Simulation summary

HISS gives an In-centred dangling bond with As₂O₂ back-bonding near the In-terminated InAs(001)/Al2O3 interface (1.0 Å into the InAs from interface 1, the upper cation-terminated (001) face of InAs against Al2O3, total charge 0, reaction: In• + NH3 → In-NH2 + H) (remark: one path at one site in one model; the released atom ends up bonded, not free; an end point may not be fully relaxed; may include a change elsewhere in the stack; not checked against measurements) an Ea,rev of 1.15 eV.

r²SCAN+rVV10 predicts that the etch step (*N)SiF3 + HF(g) → *NH + SiF4(g) (HF breaking the last Si-N back bond; once the site has reacted with 2 HF; the site also has a dative bond) on β-Si3N4(0001) with 6.0 NH2 and 6.0 NH per nm² (1.50 nm² cell) (remark: this method missed its lab check on barriers; a higher saddle may lie on the way; other bonds change too; the by-product is still bonded; the reference surface relaxed to a lower form; the saddle covers only a later part of the step; the saddle covers only part of the step) has a reverse activation barrier relative to the adsorbed products of 1.52 eV.

rev-vdW-DF2//r²SCAN+rVV10 predicts that the ligand transfer Cl* + HI → I* + HCl, which hands I to a top Hf atom (originally bonded to 4 O and 3 Cl) on chlorine-terminated m-HfO2(-111) with a Cl surface density of 9.2 nm⁻² (surface area of 1.31 nm² per cell) (remark: r2SCAN+rVV10 missed its lab check on barriers; a far lower form of the product probably exists; a lower path may exist; includes the strain of a crowded layer; the saddle may be that of another motion) has a reverse activation barrier relative to the adsorbed products of 0.31 eV.

r²SCAN+rVV10 gives a C₃-back-bonded Si dangling bond near the polar-face interfaces of nitrided SiO2 with 4H-SiC (0.7 Å into the 4H-SiC from interface 1, the Si face, (0001), of 4H-SiC against nitrided SiO2, total charge 0, reaction: Si-H + HCl → Si-Cl + H2) (remark: one path at one site in one model; the products have a lower arrangement; not checked against measurements) an Ea,rev of 1.18 eV and a reaction energy (negative = exothermic) of -0.10 eV.